Simulation summary

r²SCAN run on tetragonal HfGeTe (space group P4/nmm, No. 129) finished: ΔHf = -0.73 eV per atom
r²SCAN run on trigonal NaGaMo2O8 (space group P-3m1, No. 164) finished: ΔHf = -2.12 eV per atom
GGA-PBE run on tetragonal CrNi4Cu2Al (space group I4/mmm, No. 139) finished: ΔHf = -0.15 eV per atom
r2SCAN+U run on Tl4Ti3F13 (space group I-4m2) finished: ΔHf = -2.98 eV per atom
r2SCAN+U run on trigonal manganese dibromide (MnBr2) (space group P-3m1, No. 164) finished: ΔHf = -1.27 eV per atom [measured: formation enthalpy -384.9 kJ/mol, or -1.33 eV/atom (hexagonal, 298 K)]
r2SCAN+U run on FeCrO4 (space group Pc) finished: ΔHf = -1.66 eV per atom
GGA-PBE run on cubic potassium hexachloromanganate(IV) (K2MnCl6) (space group Fm-3m, No. 225) finished: ΔHf = -1.46 eV per atom
r²SCAN run on rhombohedral LaIr3 (space group R-3m, No. 166) finished: ΔHf = -0.58 eV per atom
r²SCAN run on rhombohedral Y2Mn3Ni (space group R-3m, No. 166) finished: ΔHf = -0.13 eV per atom
r²SCAN run on triclinic K2CS3·2H2O (space group P1, No. 1) finished: ΔHf = -0.86 eV per atom
r²SCAN run on tetragonal GdAu2 (space group I4/mmm, No. 139) finished: ΔHf = -0.85 eV per atom
r²SCAN run on rhombohedral Lu6TeO12 (space group R-3, No. 148) finished: ΔHf = -3.37 eV per atom